{"compound": "clean anatase TiO2(001)", "system": "etch step NF3(g) → 2 F (each on 1 Ti) + NF (on 1 O), with the surface's Ti-O and Ti-O parted (NF3 breaking its N-F bond), 1.28 nm² cell", "method": "r²SCAN+rVV10", "remark": "not checked against measurements; the surface is metastable, as it has a lower form", "activation barrier (from the adsorbed state) [eV]": 0.23, "transition-state energy (relative to the separated reactants) [eV]": -0.15, "reverse barrier [eV]": 4.81, "overall barrier (largest rise from any state to a later one) [eV]": 0.23}
{"compound": "uncoated RuO2(110) substrate", "system": "ordered monolayer of the amine C6H7N (R-NH2 → RNH2*, R = phenyl), 3.4 molecules per nm², 2 per cell", "method": "r²SCAN+rVV10 on rev-vdW-DF2 geometries", "remark": "this kind of calculation missed its lab check; r2SCAN+rVV10's magnetism here may be an artefact; such changes were mostly too negative; without spin, though the layer may be magnetic", "change in work function on coating [eV]": -1.71}
{"compound": "gaseous PtHMe(cod)", "system": "name: (1,5-cyclooctadiene)hydrido(methyl)platinum", "method": "ωB97M-V//ωB97X-D3(BJ)", "change in the cation's energy on relaxing from the neutral's geometry [eV]": -0.20}
{"compound": "ordered Hf0.5Zr0.5O2", "space_group": "Pc", "system": "interstitial hydrogen next to a substitutional tantalum impurity at the hafnium site, polar orthorhombic phase, Hf and Zr in alternate (001) planes, charge +1, spin 1/2, about C1 symmetry, nucleus: Zr with 7 O at 2.04 to 2.25 Å, 3.46 Å from the atom with the most spin", "method": "DD-PBE0 on HSE06 geometries", "remark": "not checked against measurements; this charge is never the stable one; the sign means little, as η is near 1", "quadrupole coupling eQVzz/h of ⁹¹Zr [MHz]": -18.6}
{"compound": "a-SiO2 surface model carrying 1.4 free OH per square nanometre", "system": "one impact of a neutral 25 eV Cl atom, incident along the normal, on a line that passes 0.34 Å from O 0.6 Å below the top and 1.46 Å from Si 1.2 Å below the top, slab at 0 K, depths below the host's highest atom, negative above it", "method": "r²SCAN molecular dynamics", "remark": "one trajectory, not a mean; a learned potential made the glass", "kinetic energy of the projectile (at 0.8 fs) [eV]": 25.08, "kinetic energy of the projectile (at 6.2 fs) [eV]": 25.18, "kinetic energy of the projectile (at 11.5 fs) [eV]": 24.72, "kinetic energy of the projectile (at 17.2 fs) [eV]": 19.22, "kinetic energy of the projectile (at 22 fs) [eV]": 10.80, "kinetic energy of the projectile (at 25 fs) [eV]": 7.03}
{"compound": "Si3H8(ads) → SiH3SiHSiH3(ads) + H(ads) over Si-precovered (14.4 per nm²) Ru/Si-terminated RuSi(110) of the CsCl type", "system": "0.97 nm² cell", "method": "RPBE//rev-vdW-DF2", "remark": "the surface itself rearranges; the reactant is unbound in this method, so this means little", "activation barrier from the adsorbed reactant [eV]": 0.67}
{"compound": "Mo((CH3)3CN)2Cl2 adsorbed on Mo(110) precovered with 9.1 CO per nm²", "system": "1.75 nm² cell", "method": "rev-vdW-DF2", "remark": "this method missed its lab check on clean surfaces; the surface itself rearranges; the layer rearranges into a higher form than its reference, and a lower one may exist; it may split as it lands; a ligand has nearly left the adsorbed molecule", "adsorption energy (negative if bound) [eV]": -2.47}
{"compound": "α-aluminum oxide", "system": "substitutional nitrogen impurity at the oxygen site next to a substitutional magnesium impurity at the aluminum site, charge 0, spin 1, about C1 symmetry, nucleus: Al with 5 O at 1.84 to 1.97 Å and 1 N at 1.91 Å, 1.91 Å from the atom with the most spin", "method": "hybrid DFT (HSE06)", "quadrupole coupling eQVzz/h of ²⁷Al [MHz]": -3.97, "field-gradient asymmetry η": 0.32, "net spin on the atom (in its Voronoi cell) [electrons]": -0.003, "net s spin on the atom (in its PAW sphere) [electrons]": -0.005, "net p spin on the atom (in its PAW sphere) [electrons]": -0.006, "net d spin on the atom (in its PAW sphere) [electrons]": 0.002}
{"compound": "the reaction AlH(CH3)2* → Al(CH3)2* + H* on Al/Ni-terminated NiAl(110) precovered with 2.4 (Cp) per nm²", "system": "1.64 nm² cell", "method": "rev-vdW-DF2", "remark": "this method missed its lab check on clean surfaces' barriers; the layer rearranges into a higher form than its reference, and a lower one may exist; the search may have missed a lower arrangement of the layer; any barrier to entering the layer is left out", "energy of the transition state relative to the gas-phase reactant [eV]": -1.60}
{"compound": "substitutional C on an O site with added H near the amorphous HfO2/amorphous InGa3Zn2O8 interface", "system": "0.1 Å into the amorphous HfO2 from interface 1", "method": "HISS", "remark": "one site in one model; includes a wider rearrangement of the stack; not checked against measurements", "binding energy (positive if bound) relative to a free H atom (charge 0 before and after) [eV]": 3.22}
{"compound": "m-hafnia", "system": "substitutional vanadium impurity at the hafnium site, charge -1, spin 1, about C1 symmetry, nucleus: O with 3 Hf at 2.12 to 2.22 Å and 1 V at 2.15 Å, 2.15 Å from the atom with the most spin", "method": "PBEsol on HSE06 geometries", "isotropic ¹⁷O hyperfine coupling a [MHz]": 1.99, "axial ¹⁷O hyperfine coupling b (A∥ = a + 2b) [MHz]": -1.47, "quadrupole coupling eQVzz/h of ¹⁷O [MHz]": -1.20, "net spin on the atom (in its Voronoi cell) [electrons]": 0.015}
{"compound": "amorphous In-Ga-O with In:Ga = 2:1", "system": "In atom (bonded to 5 O; 3.25 Å from the defect) at an O vacancy holding one H (charge -1; as H on metal; the missing O was bonded to 1 In and 2 Ga; nearest metals In at 1.7 Å, Ga at 1.9 Å, Ga at 2.4 Å, In at 3.2 Å and Ga at 3.4 Å)", "method": "LAK on r²SCAN geometries", "remark": "such values missed their lab check, which had only other elements; a learned potential made the glass; it may ionize in a larger cell; metals trap two of the electrons, and in HSE06 such forms are almost never as stable as charge +1", "quadrupole coupling C_Q of ¹¹⁵In [MHz]": -173}